First-principles data

Crystal & Case & Theory & Remark & ¹¹⁵In C_Q [MHz] \\
\hline
a-InGaZnO$_{4}$ model prepared by cooling at 3 K/ps & In atom (bonded to 6 O; 2.75 Å from the defect) at interstitial H (charge +1; as a hydroxyl; nearest metals Zn at 2.6 Å, Ga at 2.6 Å, Zn at 2.7 Å, In at 2.8 Å and In at 3.2 Å) & LAK on r²SCAN geometries & such values missed their lab check, which had only other elements; a learned potential made the glass; includes a lasting rearrangement of the glass & 206 \\